Simulation summary

With ωB97X-D3(BJ), we obtain for the gas-phase protolysis MoOCl3I + HI → MoOCl2I2 + HCl a length of the newly formed Mo–I bond in the first product of 2.63 Å, a MBO(Mo–I) for the new bond in the first product of 1.18, a Hirshfeld stockholder charge on the first product's molybdenum atom of 0.71 e, a H-Cl distance (new bond, second product) of 1.28 Å and a MBO of the newly formed H–Cl bond in product 2 of 0.99.